| Compound | Symmetry | Case | Theory | Remark | Result |
|---|---|---|---|---|---|
| LaRhGa3 | I4mm | (100) surface, 6.4 Å film | r²SCAN | - | density of states N(E) averaged over approximately EF ± 0.2 eV 0.667 states/eV per atom |
| Mg-Gd compound Mg₃Gd | Fm3̄m | neutral Mg-on-Gd antisite (MgGd), 32 atoms/cell | GGA-PBEsol | not the ground state | density of states N(E) averaged over approximately EF ± 0.4 eV 1.226 states/eV per atom; spin polarization near the Fermi level -59.21 %; total magnetic moment per cell 50.31 μB; maximum atom-resolved spin moment 7.094 μB |
| Mo-Ru-Al compound Mo₅RuAl₂ | P4̄m2 | neutral Al-on-Mo antisite (AlMo) (site 1 of 2), 32 atoms/cell | r²SCAN | - | mean outward relaxation of the nearest neighbours around the defect -0.007 Å; maximum host-atom displacement Δr_max 0.039 Å |
| YGaO3 | R-3c | - | rSCAN | - | CBM effective mass 0.54 m_0 |
| GeSi3 | Pmmn | (001) surface, 16.4 Å film, hydrogen-capped | EV93 | - | valence band maximum below the vacuum level 4.6 eV |
| BaSb (barium antimonide) | P6̄2m | neutral Ba vacancy defect (VBa) (site 2 of 2), 36 atoms/cell | GGA-PBEsol | doubtful | total magnetic moment per cell 0.268 μB; maximum atom-resolved spin moment 0.069 μB |
| Rh-Au-In compound Rh₅AuIn₄ | P4/mmm | Pd substitutional on Rh (PdRh) (next to 8 In and 6 Rh), substituted fraction x = 1/20 | r²SCAN | - | density of states N(E) averaged over approximately EF ± 0.4 eV 0.503 states/eV per atom |
| Nb2Co2GaSb | I-42d | (110) surface, 4.1 Å film | SevenNet-l3i5+D3(BJ) (machine-learned potential) | - | γ_surf 2.1 J/m^2 |